Simulation summary

With DFT (PBEsol), we obtain for the band of the Hf-N stretch of N bonded to two C and Hf (mixed with the rock of CH3 bonded to C; skeletal bend at N bonded to two C and Hf; the higher in wavenumber of 2 such; one mode per cell) at the reacting site before the step O-H* + O-Hf(NEtMe)3* → (O)2Hf(NEtMe)2* + HNEtMe (earlier: Hf(NEtMe)4 binds at O-H and loses NEtMe as HNEtMe) on a-SiO$_{2}$ terminated by OH at an areal density of 4.1 nm⁻² (cell covering 1.5 square nanometres) (remark: one small patch, and a learned potential made the glass) a mean length of the bonds involved in the stretch of 2.005 angstrom.

With DFT (PBEsol), we obtain for the band of the Si-C stretch of CH3 bonded to Si (mixed with the wag of SiH2 bonded to C and Ge; one mode per cell) at the reacting site after the step SiH3CH3(g) → SiH2CH3* + H* (at neighbouring atoms of two dimers in one row (bare Ge and bare Ge)) on bare Si(001) slab with the (2×1) reconstruction (cell covering 2.4 square nanometres) (remark: the product may have lower forms) a mean length of the bonds involved in the stretch of 1.875 angstrom.